Cd2I3Cl3 (C2), +2% biaxial strain in the (001) plane
functional: PBEsol
longest center-to-vertex distance in the Cl coordination polyhedron: 2.559 Å
ε⊥ (normal to the (001) plane): -1.348 %